monoclinic HfO2 (P21/c), Y on Hf's site next to interstitial Li, charge +1, spin 1/2, about C1 symmetry, nucleus: Hf with 7 O at 2.03 to 2.23 Å, 2.23 Å from the atom with the most spin by DD-PBE0 on HSE06 geometries (remark: a lower, rearranged state exists; the isotropic part lacks core polarization) → isotropic hyperfine coupling constant of ¹⁷⁷Hf -13.6 MHz, ¹⁷⁷Hf anisotropic hyperfine parameter b (A∥ = a + 2b) -0.63 MHz